Calculated properties

## Cd1 Co2 Pt8 Zn1 [I4/mmm, no. 139]
AM05 results
remark: doubtful: it includes the strain energy of another functional's geometry
energy of mixing ΔE_mix (reference states: CoPt4Zn and CoPt4Cd, both in space group P4/mmm): 14.08 meV atom⁻¹